First-principles data

Crystal, Symmetry, Method, Result
CaLaAgSe3, No. 62, "Meep, on r2SCAN with the gap of HSE06", wire-grid extinction ratio at 248 nm 52.2 dB; wire-grid transmittance at 248 nm 41 %
Al4Si3O12, No. 98, r2SCAN, density 3.59 g/cm³; energy above competing phases 99 meV/atom; cohesive energy 6.37 eV/atom